Simulation summary

Cs2TeI3Cl3 (No. 42) by PBEsol (remark: doubtful: the cell and its end members may not have kept one structure) → alloy formation enthalpy from the Fm-3m parent compounds Cs2TeI6 and Cs2TeCl6 22.96 meV atom⁻¹